DFT results

Task: estimate the SevenNet-l3i5 (machine-learned potential) result for Au2In2SnSb (R3m).
Answer: ΔEf -0.14 eV/atom

Task: estimate the MS0 result for Zr3O (R-3c).
Answer: ΔEf -1.48 eV/atom

Task: estimate the DFT-r2SCAN result for YAu2Al (Fm-3m).
Answer: ΔEf -0.75 eV/atom

Q: What does DFT-r2SCAN give for PdSnSb2 (Cmmm)?
A: The ΔEf is -0.12 eV/atom.